Computed values

| Compound | Space group | Case | Functional | Remark | Result |
|---|---|---|---|---|---|
| VTi$_{2}$Se$_{6}$ | C2/m, No. 12 | keeping the Mo$_{2}$VSe$_{6}$ lattice | rev-vdW-DF2 | doubtful: a missing or small moment may come from starting with too little spin, or none | electronic density of states near the Fermi level (within about 0.2 eV) 0.614 states/eV per atom |
| Ag3Pd5 | C2/m | C2/m order with 46% unlike pairs | r²SCAN+D3(BJ) | - | electronic density of states near the Fermi level (within about 0.2 eV) 0.783 states/eV per atom |
| V$_{2}$Hf$_{3}$C$_{3}$N$_{2}$ | I4/mmm, No. 139 | keeping the Hf$_{3}$Nb$_{2}$C$_{3}$N$_{2}$ lattice | N12 | - | electronic density of states near the Fermi level (within about 0.2 eV) 0.540 states/eV per atom |
| Ta2W2Co | I4/mmm | on the lattice of Ta2W2Ru | LDA | - | electronic density of states near the Fermi level (within about 0.2 eV) 1.098 states/eV per atom; largest atomic spin magnetic moment 0.001 μ_B |
| SnCoPt | C2/m, No. 12 | - | GGA-PBEsol | - | electronic density of states near the Fermi level (within about 0.2 eV) 0.820 states/eV per atom; spin polarization ratio near the Fermi energy -46.01 %; arithmetic mean of the Voigt and Reuss shear moduli 60.91 GPa; polycrystalline Young's modulus (Hill) 164.2 GPa; largest atomic spin magnetic moment 1.123 μ_B; Poisson's ratio (Hill) 0.348 |
| Ga$_{2}$Li$_{3}$Ni$_{3}$ | Pmmm, No. 47 | - | GGA-PBEsol | - | electronic density of states near the Fermi level (within about 0.2 eV) 0.403 states/eV per atom |
| Al$_{5}$AgCu$_{4}$ | P4/mmm, No. 123 | - | LDA | - | electronic density of states near the Fermi level (within about 0.2 eV) 0.321 states/eV per atom |
| In$_{2}$Au$_{2}$Sb | P-3m1, No. 164 | (0001) in-plane biaxial strain of -1% | GGA-PBEsol | doubtful | electronic density of states near the Fermi level (within about 0.2 eV) 0.372 states/eV per atom; E$_{strained}$ − E$_{unstrained}$ 0.429 meV/atom |
| InFe$_{2}$Hf | P4/mmm, No. 123 | - | LDA (VWN) | - | electronic density of states near the Fermi level (within about 0.2 eV) 1.137 states/eV per atom; average v$_{F}$ 1.660 10⁵ m/s; spin polarization ratio near the Fermi energy -73.37 %; largest atomic spin magnetic moment 0.563 μ_B |
| Co$_{2}$MgCa$_{2}$ | Immm, No. 71 | - | LDA | - | electronic density of states near the Fermi level (within about 0.2 eV) 0.712 states/eV per atom; spin polarization ratio near the Fermi energy -23.68 %; largest atomic spin magnetic moment 0.785 μ_B |
| Ga$_{2}$CdSc$_{2}$ | P4/mbm, No. 127 | - | HSE | doubtful: it relaxed to a cell whose proportions differ from the given one's by over 8% | electronic density of states near the Fermi level (within about 0.2 eV) 0.428 states/eV per atom |
| A15 AlV$_{3}$ | - | +1.5% equibiaxial strain in (001), other strain components zero | MS2 | - | electronic density of states near the Fermi level (within about 0.2 eV) 1.805 states/eV per atom |
| BiNdTe | P4/nmm, No. 129 | - | r²SCAN | doubtful | electronic density of states near the Fermi level (within about 0.2 eV) 0.471 states/eV per atom |
| Ag2Pt2Ga | Immm | - | mBEEF | - | electronic density of states near the Fermi level (within about 0.2 eV) 0.228 states/eV per atom |
| ZrNiAs | Cmcm | - | rev-vdW-DF2 | - | electronic density of states near the Fermi level (within about 0.2 eV) 0.847 states/eV per atom |
| 1T-TaS2 | P-3m1 | - | rVV10 | - | electronic density of states near the Fermi level (within about 0.2 eV) 0.543 states/eV per atom; average v$_{F}$ 4.956 10⁵ m/s |
| HfTi4N5 | I4/mmm | - | HSE | - | electronic density of states near the Fermi level (within about 0.2 eV) 0.327 states/eV per atom |
| Ge$_{3}$S$_{4}$Te$_{2}$ | P3m1, No. 156 | - | HSE06+D3(BJ) | - | electronic density of states near the Fermi level (within about 0.2 eV) 0.365 states/eV per atom |
| AuV$_{2}$ | C2/m, No. 12 | (100) in-plane biaxial strain of +0.5% | mBEEF | - | electronic density of states near the Fermi level (within about 0.2 eV) 0.991 states/eV per atom |
| Al$_{5}$W | R32, No. 155 | (10-10) in-plane biaxial strain of +1% | HSE | - | electronic density of states near the Fermi level (within about 0.2 eV) 0.258 states/eV per atom; E$_{strained}$ − E$_{unstrained}$ 2.783 meV/atom; mean in-plane stress (negative in compression) 2.979 GPa |
| TiMo3 | R-3m | +3% biaxial strain in the (11-20) plane | r²SCAN | - | electronic density of states near the Fermi level (within about 0.2 eV) 0.777 states/eV per atom; average v$_{F}$ 5.393 10⁵ m/s; E$_{strained}$ − E$_{unstrained}$ 26.52 meV/atom; mean in-plane stress (negative in compression) 8.737 GPa |
| Mg4Pt3In | P4/mmm | - | vdW-DF-cx | - | electronic density of states near the Fermi level (within about 0.2 eV) 0.310 states/eV per atom |
| Zr$_{3}$O | R-3c, No. 167 | +3% equibiaxial strain in (11-20), other strain components zero | GGA-PBEsol | - | electronic density of states near the Fermi level (within about 0.2 eV) 0.476 states/eV per atom; E$_{strained}$ − E$_{unstrained}$ 28.98 meV/atom; mean in-plane stress (negative in compression) 8.267 GPa |
| Cd$_{3}$Au$_{2}$Y$_{3}$ | P-62m, No. 189 | - | r²SCAN | doubtful | electronic density of states near the Fermi level (within about 0.2 eV) 0.799 states/eV per atom |